formula & space group & case & method & remark & result \\
\hline
indium antimonide & - & Co-on-In substitution (Co$_\text{In}$) & r²SCAN+rVV10 with HSE06 band edges & a further charge may be stable; this method missed its lab check & maximum stable charge state, q$_{max}$ 0.00 e; lowest charge state that is stable -1 e \\
Si(110), with one H on each top Si atom & - & etch step (*Si)(*SiH)2SiH + HCl(g) → (*Si)(*SiH)2SiCl + H2(g) (HCl replacing H), 1.25 nm² cell & r²SCAN+rVV10 & this method missed its lab check on barriers & E(TS) − E(adsorbed reactants) 1.36 eV; ΔE‡ measured from the separated reactants 1.23 eV; reverse activation energy relative to the adsorbed products 1.29 eV \\
clean Si(001)-2×1, calculated in a cell of four dimers & - & neutral Ga atom on Si's site, 1.18 nm² supercell & r²SCAN+rVV10 & - & average bond length between a Ga atom in the sixth atomic layer and its host neighbors 2.39 Å; mean length of the Ga atom's bonds to the host (in the ninth atomic layer) 2.38 Å \\
α-cristobalite SiO2(101) with 4.9 single silanols per nm² & - & band of the antisymmetric N-C stretch of CH3 bonded to N (mixed with the rock of CH3 bonded to N; the higher in wavenumber of 2 such; one mode per cell) at the reacting site after the step O-H* + HfCp(NMe2)3 → O-Hf(C5H5)(NMe2)2* + HNMe2, 1.6 nm² cell & r²SCAN+rVV10 & such values missed their lab check in r2SCAN+rVV10; the product may have lower forms & harm. freq. 1177 cm⁻¹ \\
bare W(110) & - & trimethoxy(propyl)silane adsorbed, 1.13 nm² cell & transition-state theory on rev-vdW-DF2//r²SCAN+rVV10 & this method missed its lab check on desorption; the adsorbed molecule has a nearly broken bond & Arrhenius parameter E$_a$ of molecular desorption at 250 °C 1.98 eV; lg(k$_{des}$/s⁻¹), molecular desorption, T = 150 °C -1.8; lg(k$_{des}$/s⁻¹), molecular desorption, T = 250 °C 2.7; lg(k$_{des}$/s⁻¹), molecular desorption, T = 350 °C 5.8; lg(k$_{des}$/s⁻¹), molecular desorption, T = 450 °C 7.9 \\
H-terminated GaN(0001) & - & reaction GeH4(g) + H* → GeH3* + H2(g) (exchange with a surface group; the molecule's H atom bonds to the surface group's H atom, and the rest of the molecule stays on the surface) at a surface Ga atom, three-quarters of the surface atoms H-terminated, A = 1.05 nm² per cell & rev-vdW-DF2//r²SCAN+rVV10 & not checked against measurements & reactant adsorption energy (negative if bound) -0.57 eV; reaction energy ΔE, separated reactants → separated products -0.45 eV; energy of reaction from isolated reactants to adsorbed products, before any product desorbs -0.63 eV; E$_{des}$ of the gaseous product 0.17 eV \\
reaction Ni(CH2CHCH2)Cp(g) + 13/5 Al(C2H5)3(g) → NiAl(s) + 8/5 Al(C2H5)2Cp(g) + 23/5 C2H4(g) + 33/10 H2(g) & - & - & optB88-vdW//rev-vdW-DF2 & this method missed its lab check, putting depositions too far uphill & ΔE$_{el}$ for the reaction 2.09 eV; Gibbs reaction energy at 200 °C, all gases at 1 bar each -2.17 eV; Gibbs reaction energy at 300 °C, all gases at 1 bar each -2.90 eV; Gibbs reaction energy at 400 °C, all gases at 1 bar each -3.62 eV \\
gas-phase dissociative electron attachment e⁻ + Mo(NtBu)Cl2 → Mo(NtBu)Cl⁻ + Cl & - & - & r²SCAN-D4//ωB97X-D3(BJ) & not checked against measurements & thermodynamic threshold (T = 0 K) 3.37 eV \\
amorphous In-Ga-Zn-O (In:Ga:Zn = 2:2:1) & - & In atom (bonded to 5 O and 1 H; to 5 O without the defect; 2.22 Å from the defect) at interstitial H (charge -1; as H on metal; nearest metals In at 1.9 Å, In at 2.0 Å, In at 2.2 Å, Zn at 2.9 Å and Ga at 3.2 Å) & r²SCAN & such values missed their lab check, which had only other elements; a learned potential made the glass; usually not the lowest form at this charge; the sign means little, as η is near 1 & C_Q(¹¹⁵In) -157 MHz; asymmetry parameter of the nuclear quadrupole interaction 0.93 \\
Cl on O's site in amorphous In-Ga-Zn oxide (In:Ga:Zn = 4:2:3) & - & at an O site originally bonded to Ga at 1.82 Å, Zn at 1.97 Å, Zn at 2.02 Å, In at 2.26 Å & DD-PBE0 & a learned potential made the glass; not checked against measurements; one site in one model; includes a lasting rearrangement of the glass & O vacancy filling energy relative to ½Cl$_2$ (q = 0 empty, q = +1 filled, E$_F$ at the CBM, negative if exothermic) -1.42 eV; O vacancy filling energy relative to ½Cl$_2$ (q = +2 empty, q = +1 filled, E$_F$ at the CBM, negative if exothermic) -1.65 eV \\
amorphous Ga-Zn oxide (Ga:Zn = 1:5) & - & Zn atom (neighbours O at 1.94, 1.95 and 2.01 Å; nearest metal Zn at 2.97 Å; 1.95 Å from the defect) at an O vacancy (charge +1; the missing O was bonded to 1 Ga and 2 Zn; nearest metals Ga at 1.8 Å, Zn at 2.0 Å, Zn at 2.7 Å, Zn at 2.8 Å and Zn at 2.8 Å) & LAK on r²SCAN geometries & not checked against measurements; a learned potential made the glass; the isotropic part lacks core polarization; this form is never the stable one in HSE06 & ⁶⁷Zn isotropic hyperfine parameter A$_{iso}$ 50.2 MHz; principal ⁶⁷Zn hyperfine coupling constant of smallest magnitude 42.5 MHz; principal value of A(⁶⁷Zn) with the second-largest magnitude 45.6 MHz; zinc-67 principal hyperfine parameter A of largest magnitude 62.6 MHz \\
2H-tungsten diselenide & - & Hf-on-W substitution (Hf$_\text{W}$) & DD-RSH-CAM & a lower state may be missing & maximum stable charge state, q$_{max}$ 0.00 e \\
RuAl & Pm-3m & free-standing 1.56 nm diameter [111] nanowire, 74 atoms per repeat, as Al37Ru37 & r²SCAN & - & bond deficit of the ideal cut normalised to the bulk bond count (r$_{cut}$ = 3.1 Å) 16 %; share of atoms with fewer nearest neighbours than in the bulk (ideal cut) 49 % \\
aqueous SiF$_3$-H + HF reaction (Si-H cleavage) & - & 3 extra explicit H2O, [etchant] = 1 M, associative pathway & ωB97M-V/C-PCM//B3LYP-D4 & this method missed its lab check & Gibbs free energy of the reactant complex relative to the separated reactants at 25 °C 29.2 kJ/mol; relative free energy ΔG of the adduct IM1 at 25 °C (separated reactants taken as zero) 14.0 kJ/mol; free energy of the second transition state (formation of the Si–O bond) relative to the isolated reactants at 25 °C 46.5 kJ/mol; Gibbs free energy of the second intermediate (adduct) relative to the separated reactants at 25 °C 37.4 kJ/mol; Gibbs energy of the third transition state relative to the separated reactants (Si-H breaks and H transfer, 25 °C) 60.7 kJ/mol; ΔG$_{PC}$ relative to isolated reactants (T = 25 °C) -73.2 kJ/mol \\
bixbyite In2O3 & Ia-3 & Er on In's site, C2-symmetric In site, neutral & PBEsol (partly with r²SCAN force constants) + T-matrix and Boltzmann transport & the same calculation in r2SCAN missed its lab check & lattice thermal conductivity at 300 K for a defect concentration of 1 × 10¹⁷ cm⁻³ 12.8 W/m-K; 300 K lattice thermal conductivity at a defect density of 1E18 cm-3 12.8 W/m-K; phononic thermal conductivity at 300 K with 1 × 10¹⁹ defects per cubic centimetre 12.7 W/m-K; lattice heat conductivity for 1 × 10²⁰ defects per cubic centimetre at 300 K 12.2 W/m-K; lattice thermal conductivity at 300 K for a defect concentration of 1 × 10²¹ cm⁻³ 9.81 W/m-K \\
ScSi(010) surface reaction cyclo[C(CH$_3$)(SiH$_3$)CHCHCHCH](ad) → cyclo[C(CH$_3$)(SiH$_2$)CHCHCHCH](ad) + H(ad) (Sc/Si-terminated, axis convention c < a < b) & - & - & r²SCAN+rVV10//rev-vdW-DF2 & not checked against measurements; the program warned about an electronic state & Δ$_r$E for separately adsorbed species -0.11 eV \\